Computed values

At the r²SCAN level, the (211) surface of PbPtTe (space group P213) shows a surface energy of 0.66 J/m2.

According to r²SCAN, hexagonal V₅Ge₃C(101̄0) surface (space group P6₃/mcm, No. 193) has a surface energy of 1.99 J/m2.

According to r²SCAN, the (112) surface of Sm2CdSb4 (space group P-4m2) has a surface energy of 0.67 J/m2.

According to r2SCAN+rVV10, the (113) surface of LaSnO (space group P4/nmm) has a surface energy of 0.89 J/m2.

At the r²SCAN level, tetragonal La₂MgIn₈(1 0 0) surface (space group P4/mmm, No. 123) shows a surface energy of 0.73 J/m2.

According to r2SCAN+rVV10, the (112) surface of Pd3S (space group Cmcm) has a surface energy of 1.28 J/m2.

According to r²SCAN, hexagonal ZrTi₂N(101̄3) surface (space group P6₃/mmc, No. 194) has a surface energy of 1.89 J/m2.

At the r²SCAN level, monoclinic La₅Pt₂(1 0 0) surface (space group C2/c, No. 15) shows a surface energy of 0.82 J/m2.

At the r²SCAN level, the (21-30) surface of NaLi3Sr2Cd12 (space group P-6m2) shows a surface energy of 0.65 J/m2.

At the r²SCAN level, a (1 1 0)-oriented surface of orthorhombic SrO₂ (strontium dioxide) (space group Immm, No. 71) shows a surface energy of 0.51 J/m2.

According to r²SCAN, orthorhombic YRuB₂(1 0 1) surface (space group Pnma, No. 62) has a surface energy of 1.78 J/m2.

At the r²SCAN level, trirutile-type magnesium bismuthate(2 0 1) surface shows a surface energy of 1.03 J/m2.